At the r2SCAN with independent particles and HSE06's gap, at 589 nm level, NaLaW2O8 (I-4) (gap: HSE06, wavelength: 589, thickness: 500) shows a refractive index at 589 nm, if that lies below the direct gap of 2.01 and a birefringence at 589 nm, if that lies below the direct gap of 0.038.
At the r2SCAN+rVV10 with independent particles and HSE06's gap, at 589 nm level, tetragonal bismuthyl iodide (gap: HSE06, wavelength: 589, thickness: 500) shows a refractive index at 589 nm, if that lies below the direct gap of 2.85 and a birefringence at 589 nm, if that lies below the direct gap of 0.292.
According to r2SCAN+rVV10 with independent particles and HSE06's gap, at 589 nm, Zn2P2Se6 (R-3) (gap: HSE06, wavelength: 589, thickness: 500) has a refractive index at 589 nm, if that lies below the direct gap of 3.06 and a birefringence at 589 nm, if that lies below the direct gap of 0.627.
According to r2SCAN with independent particles and HSE06's gap, at 589 nm, sodium silver nitrite (Cm) (gap: HSE06, wavelength: 589, thickness: 500) has a refractive index at 589 nm, if that lies below the direct gap of 1.79 and a birefringence at 589 nm, if that lies below the direct gap of 0.510.
According to PBE with independent particles and HSE06's gap, at 589 nm, HoScS3 (R32) (gap: HSE06, wavelength: 589, thickness: 500) (remark: 4f levels left out) has a refractive index at 589 nm, if that lies below the direct gap of 2.78 and a birefringence at 589 nm, if that lies below the direct gap of 0.016.
At the r2SCAN+rVV10 with independent particles and HSE06's gap, at 589 nm level, Tl2AgGaF6 (R-3) (gap: HSE06, wavelength: 589, thickness: 500) shows a refractive index at 589 nm, if that lies below the direct gap of 1.80 and a birefringence at 589 nm, if that lies below the direct gap of 0.023.
At the r2SCAN with independent particles and HSE06's gap, at 589 nm level, alpha-iron(III) oxide-hydroxide (gap: HSE06, wavelength: 589, thickness: 500) shows a refractive index at 589 nm, if that lies below the direct gap of 2.26 and a birefringence at 589 nm, if that lies below the direct gap of 0.030.
According to r2SCAN+D4 with independent particles and HSE06's gap, at 589 nm, HfONH (Pnma) (gap: HSE06, wavelength: 589, thickness: 500) has a refractive index at 589 nm, if that lies below the direct gap of 2.25 and a birefringence at 589 nm, if that lies below the direct gap of 0.077.